Simulation summary

Ti$_3$TaZn$_2$ (space group #164)
functional: PBEsol+SOC
density of states within about 0.2 eV of the Fermi level: 1.283 states/eV per atom

Y2AgGa (space group P4/mmm)
functional: HSE06
density of states within about 0.2 eV of the Fermi level: 0.504 states/eV per atom
mean Fermi velocity: 4.751 10⁵ m/s

Sr$_2$CuO$_3$ (space group #71)
functional: r2SCAN
density of states within about 0.2 eV of the Fermi level: 0.116 states/eV per atom
shear modulus (Hill average): 60.77 GPa
Young's modulus (Hill average): 153.5 GPa
Poisson's ratio (Hill average): 0.263
longitudinal speed of sound in a polycrystal: 5.885 km/s
transverse speed of sound in a polycrystal: 3.337 km/s

Zr$_2$S$_2$SeTe (space group #156), +1.5% biaxial strain in the (0001) plane, other dimensions held
functional: HSE06+D3(BJ)
density of states within about 0.2 eV of the Fermi level: 0.158 states/eV per atom
energy relative to the unstrained cell: 4.974 meV/atom
mean in-plane stress, positive in tension: 2.184 GPa

Co$_2$AlSi$_2$ (space group #164), +3% biaxial strain in the (0001) plane
functional: HSE06
density of states within about 0.2 eV of the Fermi level: 0.248 states/eV per atom
energy relative to the unstrained cell: 23.82 meV/atom
mean in-plane stress, positive in tension: 10.14 GPa

HfNbNi (space group #46)
functional: r2SCAN
density of states within about 0.2 eV of the Fermi level: 0.967 states/eV per atom
Drude plasma energy (mean over directions): 3.517 eV
resistivity times mean free path, ρλ (mean over directions): 12.54 10⁻¹⁶ Ω m²

AuGeTe$_4$ (space group #12), -2.4% biaxial strain in the (010) plane
functional: r2SCAN
density of states within about 0.2 eV of the Fermi level: 0.510 states/eV per atom
energy relative to the unstrained cell: 7.402 meV/atom
mean in-plane stress, positive in tension: -1.935 GPa

Nb$_4$VN$_5$ (space group #38)
functional: HSE06
density of states within about 0.2 eV of the Fermi level: 0.039 states/eV per atom

Sc2Rh4Cu2B (space group I4/mmm)
functional: LDA
density of states within about 0.2 eV of the Fermi level: 0.294 states/eV per atom

NiAs-type AlP, at 2 GPa
functional: optB88-vdW
density of states within about 0.2 eV of the Fermi level: 0.172 states/eV per atom
mean Fermi velocity: 5.753 10⁵ m/s

Zr$_3$Ge (space group #221)
functional: HSE06
density of states within about 0.2 eV of the Fermi level: 0.638 states/eV per atom
mean Fermi velocity: 4.376 10⁵ m/s

NbMo$_2$ (space group #69)
functional: r2SCAN
density of states within about 0.2 eV of the Fermi level: 0.497 states/eV per atom
mean Fermi velocity: 8.198 10⁵ m/s
shear modulus (Hill average): 99.65 GPa
Young's modulus (Hill average): 262.7 GPa
Poisson's ratio (Hill average): 0.318
longitudinal speed of sound in a polycrystal: 6.221 km/s

BaZnGe$_3$ (space group #107)
functional: WC
density of states within about 0.2 eV of the Fermi level: 0.312 states/eV per atom

Pd$_5$Au$_2$Cu (space group #139)
functional: HSE06
remark: doubtful
density of states within about 0.2 eV of the Fermi level: 0.532 states/eV per atom

Y$_4$SiGeS$_2$ (space group #119)
functional: r²SCAN+SOC
remark: doubtful: the average over energy may be far from the value at the Fermi level itself, and can even change the other way
density of states within about 0.2 eV of the Fermi level: 0.156 states/eV per atom

MoNiSn (space group #194), on the lattice of NbNiSn
functional: r2SCAN
density of states within about 0.2 eV of the Fermi level: 0.561 states/eV per atom
spin polarisation near the Fermi level: 5.17 %
largest spin moment on one atom: 1.096 μB
Drude plasma energy (mean over directions): 3.376 eV
Drude plasma energy (in the basal plane): 3.234 eV
Drude plasma energy (along c): 3.644 eV

MgTiCu4In2 (space group P4/mmm)
functional: PBEsol
density of states within about 0.2 eV of the Fermi level: 0.339 states/eV per atom

Ba2As (space group I4/mmm), +1.5% biaxial strain in the (100) plane
functional: LDA
density of states within about 0.2 eV of the Fermi level: 0.639 states/eV per atom

RuIr$_2$Si$_2$ (space group #164)
functional: PBEsol
density of states within about 0.2 eV of the Fermi level: 0.546 states/eV per atom
shear modulus (Hill average): 108.7 GPa
Young's modulus (Hill average): 285.5 GPa
elastic constant C11: 418.7 GPa
elastic constant C12: 184.0 GPa
elastic constant C13: 197.6 GPa

Ba$_4$PtP (space group #10)
functional: HSE06
density of states within about 0.2 eV of the Fermi level: 0.524 states/eV per atom
shear modulus (Hill average): 5.07 GPa
Young's modulus (Hill average): 13.58 GPa
Poisson's ratio (Hill average): 0.339
longitudinal speed of sound in a polycrystal: 2.174 km/s
transverse speed of sound in a polycrystal: 1.074 km/s

BaCdCuAs2 (space group I-4m2)
functional: r2SCAN
density of states within about 0.2 eV of the Fermi level: 0.436 states/eV per atom
Drude plasma energy (mean over directions): 3.466 eV
Drude plasma energy (in the basal plane): 3.387 eV
Drude plasma energy (along c): 3.617 eV
resistivity times mean free path, ρλ (mean over directions): 21.46 10⁻¹⁶ Ω m²
resistivity times mean free path, ρλ (in the basal plane): 21.48 10⁻¹⁶ Ω m²

ScHfP2 (space group R-3m)
functional: WC
density of states within about 0.2 eV of the Fermi level: 0.359 states/eV per atom
mean Fermi velocity: 6.720 10⁵ m/s

Sc$_4$Au$_3$In (space group #166), at 1.5 GPa
functional: HSE06
density of states within about 0.2 eV of the Fermi level: 0.491 states/eV per atom

Nb$_3$Rh$_2$Pt (space group #123)
functional: PBEsol
density of states within about 0.2 eV of the Fermi level: 0.832 states/eV per atom
shear modulus (Hill average): 96.99 GPa
Young's modulus (Hill average): 257.4 GPa
elastic constant C11: 419.4 GPa
elastic constant C12: 132.6 GPa
elastic constant C13: 178.6 GPa

Mo2Si (space group I4/mcm), +1.8% shear strain between [100] and [001]
functional: r2SCAN
density of states within about 0.2 eV of the Fermi level: 0.725 states/eV per atom
energy relative to the unstrained cell: 2.149 meV/atom
shear stress: 2.668 GPa

Ba$_2$SrCaAg (space group #123)
functional: r2SCAN
density of states within about 0.2 eV of the Fermi level: 0.976 states/eV per atom
Drude plasma energy (mean over directions): 2.296 eV
Drude plasma energy (in the basal plane): 2.360 eV
Drude plasma energy (along c): 2.161 eV
resistivity times mean free path, ρλ (mean over directions): 38.25 10⁻¹⁶ Ω m²
resistivity times mean free path, ρλ (in the basal plane): 37.84 10⁻¹⁶ Ω m²

Ti$_4$RuPd (space group #123), -3% biaxial strain in the (001) plane, other dimensions held
functional: HSE06
remark: doubtful: the average over energy may be far from the value at the Fermi level itself, and can even change the other way
density of states within about 0.2 eV of the Fermi level: 0.503 states/eV per atom

CuInSn (space group #186)
functional: AM05
density of states within about 0.2 eV of the Fermi level: 0.421 states/eV per atom

Ta3Tl (space group P4/mmm), at 4.5 GPa
functional: PBEsol
density of states within about 0.2 eV of the Fermi level: 0.518 states/eV per atom
mean Fermi velocity: 3.745 10⁵ m/s

Sr$_2$ZnIn$_3$ (space group #8), on the lattice of Sr2MgIn3
functional: OFR2
density of states within about 0.2 eV of the Fermi level: 0.376 states/eV per atom

Hf$_2$ZnIn (space group #123)
functional: optB88-vdW
density of states within about 0.2 eV of the Fermi level: 0.809 states/eV per atom
mean Fermi velocity: 3.436 10⁵ m/s

Al$_3$Au$_4$Sn (space group #229)
functional: r2SCAN
density of states within about 0.2 eV of the Fermi level: 0.394 states/eV per atom